Simulation summary

1. LaRuFe2O6 (R3, rhombohedral): DFT (LDA) (remark: doubtful) density of states within about 0.2 eV of the Fermi level 0.611 states/eV per atom, spin polarisation near the Fermi level -66.28 %, largest spin moment on one atom 3.365 μB
2. IrAu3N (Pm-3m, cubic), at the lattice parameters of IrCu3N: DFT (PBEsol) density of states within about 0.2 eV of the Fermi level 0.379 states/eV per atom
3. MnZnO2 (P3m1, trigonal), under uniaxial strain of +1.6% in the [1-100] direction: PBE+U (remark: not the ground state) density of states within about 0.2 eV of the Fermi level 0.044 states/eV per atom, spin polarisation near the Fermi level 69.19 %, largest spin moment on one atom 4.480 μB
4. Pt2NiCu3 (P-3m1, trigonal), (0001)-plane biaxial strain: +2%: DFT (PBE) density of states within about 0.2 eV of the Fermi level 0.868 states/eV per atom, spin polarisation near the Fermi level -50.23 %, largest spin moment on one atom 0.749 μB, energy relative to the unstrained cell 9.608 meV/atom, mean in-plane stress, positive in tension 5.645 GPa